First-principles data

| formula | symmetry | system | method | remark | result | experiment |
|---|---|---|---|---|---|---|
| MgCdZnO₃ | P3m1, #156 | neutral lithium interstitial defect, 24-atom supercell, elemental reference states | PBE+D3 | doubtful: it includes the strain energy of another functional's geometry | formation energy 1.01 eV | - |
| ZnAs | Pbca, #61 | (010) facet, 11.0 Å slab | SCAN | - | electron affinity 3.97 eV | - |
| orthorhombic CaBr₂ | - | (001) facet, 6.5 Å slab | PBE+D3(BJ) | - | ionization energy 6.04 eV | - |
| ZnAl2Se4 | I-4 | neutral Al vacancy (site 1 of 2), 35-atom cell, from the pure elements | PBEsol | doubtful: it includes the strain energy of another functional's geometry | formation energy 4.14 eV | - |
| ordered MgSn₀.₅Si₀.₅N₂ | I4̄, #82 | (100) facet, 9.5 Å slab | PET-OMat-S (machine-learned potential) | - | surface energy 2.65 J/m² | - |
| ordered Sn₀.₂₅Ge₀.₂₅Si₀.₅O₂ | C2, #5 | - | PBE | doubtful: it includes the strain energy of another functional's geometry | energy of mixing from GeSiO4 and SnSiO4 in the C2221 structure 1.156 meV/atom | - |
| beta-Si3N4 | P63/m | (0001) surface, 4.3 Å film | HSE06@PBE | - | calculated band gap 2.70 eV | bulk Si3N4 (amorphous): band gap = 5.0 eV (stoichiometric) |
| TiW₂ | P3̄m1, #164 | (0001) facet, 16.5 Å slab | PBEsol | - | surface energy 3.98 J/m² | - |